Computed values

Task: estimate the r2SCAN result for Ba substituting for Y in YVOSe2 (C2/m) (1 in 6).
Answer: DOS within ~0.4 eV of EF 0.354 states/eV per atom, spin polarization ratio near the Fermi energy 85.26 %, total spin magnetic moment of the cell 11.56 μB and largest local spin magnetic moment μ_spin 1.934 μB

Task: estimate the r2SCAN result for a neutral Ca vacancy (site 2 of 2) in SrCa2LaIr (P4/mmm) (30-atom cell).
Answer: DOS within ~0.4 eV of EF 0.755 states/eV per atom

Task: estimate the rSCAN result for NiAs-type ScTe (P63/mmc).
Answer: DOS within ~0.4 eV of EF 0.782 states/eV per atom

Q: What does PBEsol give for neutral antisite Rh on the Ga sublattice (12-fold site) in Rh2Ga5 (P-1, No. 2) (28-atom cell)?
A: The DOS within ~0.4 eV of EF is 0.283 states/eV per atom.